Computed values

We ran B3LYP-D4/C-PCM with no outer waters on [Ce(C<sub>2</sub>O<sub>4</sub>)(OH)(H<sub>2</sub>O)<sub>5</sub>]⁺ dissolved in water (square antiprismatic, singlet, ligand bound by 2 carboxyl O; ligand, in any protonation state: oxalate) and found that its Ce–O(carboxy) bond length, shortest is 2.316 angstrom, its Ce–O(ligand carboxyl) bond length (max.) is 2.323 angstrom, its Ce–OH bond length is 2.076 angstrom, its distance from Ce to the nearest coordinated water oxygen is 2.524 angstrom and its maximum Ce–O distance to coordinated water is 2.560 angstrom.
When the reaction Cu(P(CH3)3)(Cp)* → Cu(Cp)* + P(CH3)3* on Al-terminated θ-CuAl2(001) precovered with 21.9 Cu per nm² (in-plane cell area 1.83 nm²) is calculated with rev-vdW-DF2 (remark: this method missed its lab check on clean surfaces' barriers; the layer has a lower arrangement that the search missed; the layer is metastable), the saddle-point energy with respect to the gaseous reactant is -2.45 eV and the ΔΔE_TS (covered − clean, each vs. gas phase) is -1.04 eV.